According to r2SCAN+rVV10, H2O2 on GaN(0001), top Ga atoms three-quarters NH2-terminated and one-quarter NH3-terminated (molecular adsorption, coverage 0.95 nm⁻²) (remark: not checked against measurements; the slab has an unscreened polarization field) has an electronic adsorption energy ΔE_ads, exothermic negative of -0.52 eV.